Compound	Space group	Functional	Result
La4PdGa3	Pmm2	r2SCAN	La 5d electron count per atom (filled states) 2.1; occupied La 5d band centre relative to EF -1.53 eV; La 4f electron count per atom (filled states) 0.1; occupied La 4f band centre relative to EF -1.18 eV; Pd 4d electron count per atom (filled states) 9.2; occupied Pd 4d band centre relative to EF -3.42 eV
Au2Ba8CuRh	P2/m	r2SCAN	Au 5d electron count per atom (filled states) 9.8; occupied Au 5d band centre relative to EF -4.89 eV
protactinium diphosphide	P4/nmm	r2SCAN	Pa 6d electron count per atom (filled states) 3.0; Pa 5f electron count per atom (filled states) 1.7; occupied Pa 5f band centre relative to EF -1.71 eV; P 3p electron count per atom (filled states) 3.3; occupied P 3p band centre relative to EF -3.10 eV
Sc2Rh3In	P-3m1	r2SCAN	Sc 3d electron count per atom (filled states) 1.8; occupied Sc 3d band centre relative to EF -2.78 eV; Rh 4d electron count per atom (filled states) 8.4; occupied Rh 4d band centre relative to EF -2.84 eV; In 5s electron count per atom (filled states) 1.1; occupied In 5s band centre relative to EF -6.71 eV
NiSi2Zr6	P-62m	r2SCAN	Zr 4d electron count per atom (filled states) 3.1; occupied Zr 4d band centre relative to EF -1.56 eV; Ni 3d electron count per atom (filled states) 8.7; occupied Ni 3d band centre relative to EF -2.58 eV; Si 3p electron count per atom (filled states) 3.1; occupied Si 3p band centre relative to EF -2.50 eV
CuF6LiRh	C2/c	r2SCAN+U	Cu 3d electron count per atom (filled states) 9.1; occupied Cu 3d band centre relative to the VBM -4.02 eV; Rh 4d electron count per atom (filled states) 7.1; occupied Rh 4d band centre relative to the VBM -1.84 eV; F 2p electron count per atom (filled states) 5.6; occupied F 2p band centre relative to the VBM -4.39 eV
Fe2GeY6	Immm	r2SCAN	Y 4d electron count per atom (filled states) 2.1; occupied Y 4d band centre relative to EF -1.49 eV; Fe 3d electron count per atom (filled states) 6.8; occupied Fe 3d band centre relative to EF -2.23 eV; Ge 4s electron count per atom (filled states) 1.4; occupied Ge 4s band centre relative to EF -8.45 eV
AlGdPd	Pnma	r2SCAN	Al 3p electron count per atom (filled states) 2.2; occupied Al 3p band centre relative to EF -2.67 eV
LaPt4Y2	Immm	r2SCAN	La 5d electron count per atom (filled states) 1.9; occupied La 5d band centre relative to EF -3.15 eV; La 4f electron count per atom (filled states) 0.2; occupied La 4f band centre relative to EF -2.55 eV; Y 4d electron count per atom (filled states) 1.9; occupied Y 4d band centre relative to EF -2.84 eV
Am3BiO14Ru4	R-3m	r2SCAN	Am 5f electron count per atom (filled states) 6.2; occupied Am 5f band centre relative to EF -1.17 eV; Ru 4d electron count per atom (filled states) 5.9; occupied Ru 4d band centre relative to EF -3.60 eV; O 2p electron count per atom (filled states) 4.8; occupied O 2p band centre relative to EF -4.71 eV
AuGaMg2Sr	I4mm	r2SCAN	Au 5d electron count per atom (filled states) 9.8; occupied Au 5d band centre relative to EF -4.90 eV; Ga 4s electron count per atom (filled states) 1.7; occupied Ga 4s band centre relative to EF -6.08 eV; Ga 4p electron count per atom (filled states) 3.3; occupied Ga 4p band centre relative to EF -1.72 eV
BaNa2O14Si4Ti2	Ima2	r2SCAN	O 2p electron count per atom (filled states) 5.1; occupied O 2p band centre relative to the VBM -2.52 eV
AgCdCl4Cs	P2_1/m	r2SCAN+rVV10	Cl 3p electron count per atom (filled states) 5.7; occupied Cl 3p band centre relative to the VBM -2.33 eV
BaAsN	C2/m	r2SCAN+rVV10	Ba 5p electron count per atom (filled states) 6.0; occupied Ba 5p band centre relative to EF -13.37 eV; As 4s electron count per atom (filled states) 1.8; occupied As 4s band centre relative to EF -9.67 eV; As 4p electron count per atom (filled states) 4.3; occupied As 4p band centre relative to EF -1.58 eV
Ag2AuSb	I4/mmm	r2SCAN	Ag 4d electron count per atom (filled states) 9.9; occupied Ag 4d band centre relative to EF -4.93 eV; Au 5d electron count per atom (filled states) 9.7; occupied Au 5d band centre relative to EF -4.67 eV; Sb 5s electron count per atom (filled states) 1.8; occupied Sb 5s band centre relative to EF -9.51 eV
MgFeTi(PO4)3	R3c	r2SCAN+U	Fe 3d electron count per atom (filled states) 5.6; occupied Fe 3d band centre relative to the VBM -5.51 eV; Ti 3d electron count per atom (filled states) 1.9; occupied Ti 3d band centre relative to the VBM -4.08 eV; P 3p electron count per atom (filled states) 1.0; occupied P 3p band centre relative to the VBM -5.28 eV